DFT results

Formula	Space group	System	Theory	Result	experiment
ReAlSi	I4mm	(110)-oriented surface	r²SCAN	E_vac − EF 4.39 eV	-
MgZnAsBr	P-3m1	temperature: 900, bands: hse06, carriers: electrons, doping: 19	strained cells' levels (r2SCAN, without spin-orbit coupling)	deformation potential constant E1 for electrons 2.5 eV	-
CoPt3	Pm-3m	j: 1.2, double counting: fixed, bands: r2scan, kelvin: 600	r2SCAN+DMFT at 600 K with J = 1.2 eV and a fixed double counting	relative change in resistivity for a tenfold reduction in the assumed scattering rate 63 %	-
beta-TeO2	Pbca	-	r²SCAN	shear modulus G 26 GPa; modulus of elasticity in tension 64 GPa	TeO2 (P41212): Young's modulus = 45 GPa; TeO2 (tetragonal, P41212): shear modulus = 20.15 GPa (298 K, Hill average from single-crystal constants, ultrasonic pulse)
BaMg7Al4Te14	Cm	-	r2SCANh	magnetization M 0.00 μB per atom	-
LuMo5ReSe2S6	P1	-	r²SCAN	K0 88 GPa	-
LiAlW2Si3N8	Pm	-	HSE	calculated energy band gap 2.20 eV	-
Rb3ReO5	P-1	-	r2SCAN0	high-frequency dielectric constant 2.51; lowest optical phonon frequency at Γ 19 1/cm; maximum zone-center phonon frequency with LO-TO splitting 932 1/cm	-